Q: What does HSEsol give for orthorhombic ordered Hg$_{0.8}$Cd$_{0.2}$Se$_{0.8}$Te$_{0.2}$ [Imm2] (at the lattice parameters of Hg$_{4}$ZnSe$_{4}$Te)?
A: The theoretical band gap E$_{g}$ is 0.00 eV.

Q: What does HISS give for cubic ZrIrCo$_{4}$ [F-43m]?
A: The theoretical band gap E$_{g}$ is 0.00 eV.